When Bi1 Ge1 Na1 in P6₃mc is calculated with DFT (r2SCAN), the volume is 29.6 Å³/atom.
When Ag1 Au2 Cu2 Ni3 in R3m is calculated with MACE-MPA-0 (machine-learned potential), the volume is 13.9 Å³/atom.